Calculated properties

HgPb2S2Br2 in No. 12 by DFT-LDA (remark: doubtful: it relaxed to a cell whose proportions differ from the given one's by over 8%) → atomic volume 28.0 Å³/atom
SnPtRhSc in No. 119, +3% (110) biaxial strain by PET-OMAD-S (machine-learned potential) → atomic volume 17.2 Å³/atom
Mo4NbN4 in I4/m by optB88-vdW → electronic DOS in a window of about ±0.2 eV centered on the Fermi energy 0.339 states/eV per atom
Rb3ClBr2 in No. 164, constrained to the Cs3ClBr2 lattice by DFT (r2SCAN) → GH 5.02 GPa, Young's modulus (Voigt–Reuss–Hill average) 11.60 GPa, stiffness matrix element C11 12.19 GPa, stiffness matrix element C12 2.36 GPa, stiffness matrix element C13 2.31 GPa